Compound, Symmetry, Theory, Result
BaSr2Br5Cl, P3m1, r2SCAN, density 4.00 g/cm³; energy above competing phases 28 meV/atom; cohesive energy 4.02 eV/atom
NaCuO2, C2/m, HSE06, computed least direct gap 2.91 eV
β-bismuth monoiodide, -, r2SCAN+rVV10, "hole mass in the heaviest direction 10.45 mₑ; holes' distance to the next band at their edge 0.50 eV; electrons' least distance to the next band, among the states near their edge 0.33 eV; holes' least distance to the next band, among the states near their edge 0.31 eV"
orthorhombic IrRhNi, Imm2, r2SCAN, density 15.22 g/cm³; energy above competing phases 36 meV/atom; cohesive energy 5.72 eV/atom; states at Fermi level 1.27 per eV per atom